Calculations on an O atom (neighbours Zn at 1.90 Å (which has 3 O), Zn at 2.01 Å (4 O), In at 2.11 Å (4 O), In at 2.33 Å (6 O); 2.67 Å from the defect) at an O vacancy (charge +1; the missing O was bonded to 2 In and 2 Zn; nearest metals In at 2.1 Å, Zn at 2.2 Å, In at 2.3 Å, Zn at 2.5 Å and Zn at 3.5 Å) in amorphous In-Ga-Zn oxide (In:Ga:Zn = 2:1:1) with HSE06 on r²SCAN geometries (remark: a learned potential made the glass; it may ionize in a larger cell; this form is never the stable one in HSE06) yield a l = 0 component of the spin population in the atom's PAW augmentation sphere of 0.009 electrons and a n$_{p}$↑ − n$_{p}$↓ within the atomic PAW sphere of 0.049 electrons. Calculations on an O atom (bonded to 2 In and 2 Zn; 2.60 Å from the defect) at an O vacancy holding two H (charge +2; as one H on metal and a hydroxyl; the missing O was bonded to 1 In and 2 Ga; nearest metals Ga at 1.9 Å, Ga at 2.1 Å, In at 2.3 Å, Zn at 2.9 Å and Zn at 3.1 Å) in amorphous InGaZnO4 with r²SCAN (remark: such values missed their lab check; a learned potential made the glass; includes a lasting rearrangement of the glass) yield a ¹⁷O quadrupole coupling constant (C_Q) of 1.76 MHz and an asymmetry parameter η of the electric field gradient tensor of 0.53.